DFT results

Formula  Symmetry  System  Theory  DOS near EF (about ±0.4 eV) [states/eV per atom]
ordered Hf0.2Zr0.8Se2  R-3m  V_Se[0] center (site 3 of 5), 45-atom cell  PBEsol  0.374